Computed values

formula	symmetry	case	method	remark	result
AgCoF4	Cmmm	(010) surface, 14.5 Å film	PBEsol+U	not the ground state	electron affinity 6.34 eV
Al9CuMo2	P312	neutral point defect C_{i}, cell size N_atoms = 36	r2SCAN	-	largest shift of a host atom 0.303 Å